DFT results

With RPBE, we obtain for Ti substituting on the Si site at the (211) twin interface in C11b-type MoSi$_{2}$ (0.85 nm² per solute atom) (remark: not checked against measurements) a Rice-Wang change in the work of separation per solute atom (negative if embrittling) (solute at its most stable site on either fracture surface) of 0.86 eV. Calculations on an O atom (bonded to 1 In and 3 Zn; 3.90 Å from the defect) at interstitial H (charge +1; as a hydroxyl; nearest metals Zn at 2.5 Å, Zn at 2.5 Å, In at 2.7 Å, In at 2.7 Å and In at 2.7 Å) in amorphous 1:1:2 indium-gallium-zinc oxide with DFT (r2SCAN) (remark: not checked against measurements; a learned potential made the glass; includes a lasting rearrangement of the glass; without the cell's charged background, about 0.2 eV higher per unit of positive charge; with the core hole its sign may differ) yield an initial-state O 1s binding-energy shift (relative to its element's mean in the defect-free film) of -0.29 eV and an initial-state O 1s binding-energy shift (relative to the same atom without the defect) of 0.08 eV. Calculations on Al on B's site next to B on N's site in h-BN in P63/mmc (at the measured lattice, charge +2, atom: Al with 3 N at 2.00 to 2.24 Å and 4 B at 2.11 to 2.53 Å, part of the defect) with r²SCAN ΔSCF (remark: such values missed their lab check, which had only other elements) yield a core-level Al 2p binding-energy shift (relative to Al on B's site at charge 0) of 3.23 eV, an initial-state part of the Al 2p shift (relative to Al on B's site at charge 0) of 3.80 eV and a final-state (screening) part of the Al 2p shift (relative to Al on B's site at charge 0) of -0.57 eV. With DD-r²SCAN + one-dimensional multiphonon theory with HSE06 coupling, we obtain for Au on Si's site next to interstitial Mn in diamond cubic Si in Fd-3m (net spin 3 μB at charge +1 and 4 μB at charge 0) (remark: may be a broken-symmetry spin state; from an extrapolated curve; other routes probably dominate; such values missed their lab check badly, and real capture can be far faster) a direct multiphonon capture cross-section at 300 K (hole capture at charge 0) of 7.5e-19 cm².